DFT results

free-standing slab model of the (011) surface of polar orthorhombic Pmn2_1 HfO₂ containing 3 cation layers, indexed using lattice constants 3.4 × 5.1 × 3.8 Å, uncoated, each face named for its polarity prior to relaxation / LDA on r2SCAN+rVV10 geometries (remark: not checked against measurements) / relative energy of the parent bulk polymorph, referenced to bulk monoclinic P21/c: 101.0 meV per cation
gaseous PdCpF⁺, doublet, cation of: (cyclopentadienyl)fluoropalladium / ωB97X-D3(BJ) / center-to-ligand d_min(Pd–C): 2.134 Å / center-to-ligand d_max(Pd–C): 2.266 Å / palladium–fluorine distance: 1.871 Å / Cg–Pd–F angle (Cg = Cp ring centroid): 141 °
cubic zinc sulfide (space group F4̄3m, No. 216), (111) coherent twin boundary, rotation-type twin, biaxially compressed by 2% in the fault plane, boundary-to-boundary separation 34 Å / TASK on r2SCAN geometries (remark: not checked against measurements; a shift away from the gap comes only from the repetition) / theoretical band gap reduction: -0.005 eV / valence band maximum relative to that of the perfect crystal: 0.002 eV / conduction band minimum relative to that of the pristine bulk: 0.006 eV
cubic rhodium silicide (space group P2₁3, No. 198), unsupported Ø 0.59 nm nanowire with [110] axial orientation, made, 14 atoms per unit cell, composition Rh₇Si₇ / PBEsol on rescaled r2SCAN geometries / Fermi-level DOS per atom: 0.656 states/(eV atom)
gaseous OsCp, name: (cyclopentadienyl)osmium / binary-encounter-Bethe (BEB) theory on Hartree-Fock orbitals with an ωB97M-V threshold (remark: not checked against measurements; Hartree-Fock's electronic state may differ from DFT's; a structure keeps a stray imaginary mode) / total electron-impact ionization cross section at the peak: 17.2 Å² / energy of the electron-impact ionisation cross-section maximum: 68 eV
amorphous In-Ga-Zn oxide (In:Ga:Zn = 2:3:1), O atom (bonded to 2 In and 1 Ga; 2.82 Å from the defect) at an O vacancy (charge 0; the missing O was bonded to 1 In and 2 Ga; nearest metals Ga at 1.4 Å, Ga at 1.7 Å, In at 2.3 Å, Ga at 3.5 Å and Zn at 3.6 Å) / LAK on r2SCAN geometries (remark: such values missed their lab check; a learned potential made the glass) / C_Q(¹⁷O): 4.39 MHz
InGaZnO₄ (amorphous, 6.9 surface OH per nm²), F atom (bonded to Ga of the surface; accepting an H bond from O) of reacted F2 (split into F (on Ga and Zn) and F (on Ga)), adsorption density 0.86 nm⁻² / PBEsol ΔSCF on r2SCAN+rVV10 geometries (remark: not checked against measurements; one small patch, and a learned potential made the glass; the surface is metastable, as it has a lower form; other products may be lower) / F 1s binding energy shift relative to F bonded to F in gas-phase F₂: -7.98 eV
gaseous InCl2(NEt2) / PBE0-D3(BJ) / permanent dipole moment: 3.69 D / HOMO energy, E_HOMO: -6.68 eV / theoretical HOMO-LUMO separation: 4.75 eV / ZPE correction to the electronic energy: 369.0 kJ mol⁻¹ / standard molar entropy at 298 K: 469 J/(mol K) / strongest infrared absorption peak, harmonic wavenumber: 3000 cm⁻¹
gas-phase dissociative ionization e⁻ + Zr(CH2SiMe3)Cl3 → Zr(CH2SiMe3)Cl2⁺ (rearranged) + Cl + 2 e⁻ / r2SCAN-D4//ωB97X-D3(BJ) (remark: not checked against measurements) / thermochemical threshold at 0 K: 11.02 eV
amorphous Si4O5N2, reaction Si-O + HF → Si-F + H-O of one molecule with one Si-O bond, at one 1.62 Å bond picked as typical, with the attacked Si bonded to 4 O, and the leaving O to 2 Si at an angle of 131° to the bond / PBE0-D3(BJ) on r2SCAN+rVV10 geometries (remark: the same calculation in r2SCAN+rVV10 missed its lab check on reaction energies; a learned potential made the glass) / net reaction energy E_rxn (reference: molecule in vacuum and empty glass matrix, negative values favorable): 0.28 eV
an isolated pair of neutral Mn and Te atoms, lowest electronic state found, spin-unrestricted / scalar-relativistic r2SCAN / net unpaired electron count at an internuclear distance of 0.3 Å: 1 / net unpaired electron count at an internuclear distance of 0.4 Å: 3 / net unpaired electron count at an internuclear distance of 0.45 Å: 3 / net unpaired electron count at an internuclear distance of 0.5 Å: 3 / net unpaired electron count at an internuclear distance of 0.6 Å: 3 / net unpaired electron count at an internuclear distance of 0.7 Å: 3
bare ruthenium(0001), reaction [C7H5O]* + Ru(tmm)(CO)3 → [C7H5O]Ru(tmm)(CO)2* + CO (Ru(tmm)(CO)3 = tricarbonyl(trimethylenemethane)ruthenium) at a full inhibitor layer of benzaldehyde (bound by benzaldehyde → C7H5O* + ½ H2; 2.5 per nm²), less one molecule per cell,, supercell area of 1.57 nm² / rev-vdW-DF2//r2SCAN+rVV10 (remark: not checked against measurements) / ΔE_TS (vs. separated reactants): 1.09 eV / E_a from the adsorbed state: 1.74 eV / energy change of reaction from isolated reactants to adsorbed products: -0.84 eV / overall reaction energy, separated reactants to separated products: 0.95 eV